First-principles data

| Compound | Space group | Theory | Remark | Top optical phonon [cm⁻¹] |
|---|---|---|---|---|
| ordered W<sub>0.5</sub>Mo<sub>0.5</sub>N | I4mm, #107 | PET-OMat-S (machine-learned potential) | without LO-TO splitting | 552 |
| CaCdZnSb2 | P3m1 | PET-MAD-S 1.6 (machine-learned potential) | without LO-TO splitting | 171 |
| ordered CdS<sub>0.4</sub>Se<sub>0.4</sub>Te<sub>0.2</sub> | I-4m2, #119 | MACE-MPA-0 (machine-learned potential) | without LO-TO splitting | 248 |
| Ga<sub>6</sub>TeSe<sub>3</sub>S<sub>2</sub> | Cm, #8 | PET-MAD-S 1.6+D3(BJ) (machine-learned potential) | without LO-TO splitting | 325 |
| ordered SrHf<sub>0.5</sub>Ti<sub>0.5</sub>O<sub>3</sub> | I4/m, #87 | MACE-MPA-0 (machine-learned potential) | without LO-TO splitting | 795 |
| TiSi<sub>3</sub>C<sub>4</sub> | P3m1, #156 | GGA-PBE | without LO-TO splitting | 841 |
| InAlO<sub>3</sub> | R3c, #161 | GGA-PBEsol | without LO-TO splitting | 677 |
| InGaAlP<sub>3</sub> | Cm, #8 | PET-MAD-S 1.6 (machine-learned potential) | without LO-TO splitting | 420 |
| WRuP<sub>2</sub> | Pmn2<sub>1</sub>, #31 | PET-MAD-S 1.6 (machine-learned potential) | without LO-TO splitting | 397 |
| HfWO<sub>4</sub> | P2<sub>1</sub>, #4 | GGA-PBEsol | without LO-TO splitting | 757 |
| Be<sub>3</sub>ZnS<sub>2</sub>Se<sub>2</sub> | R3m, #160 | PET-OMat-S (machine-learned potential) | without LO-TO splitting | 593 |
| ordered In<sub>0.5</sub>Ga<sub>0.5</sub>Sb | P3m1, #156 | PET-MAD-S 1.6+D3(BJ) (machine-learned potential) | without LO-TO splitting | 209 |
| Fe3Co2Ni | P4/mmm | MACE-MPA-0 (machine-learned potential) | without LO-TO splitting | 247 |
| TiTaSi<sub>2</sub> | Immm, #71 | PET-OMat-S (machine-learned potential) | without LO-TO splitting | 383 |
| PbCdSeTe | R3m | GGA-PBE | without LO-TO splitting | 124 |
| W3GeSi5 | Fmm2 | PET-OMat-S (machine-learned potential) | without LO-TO splitting | 415 |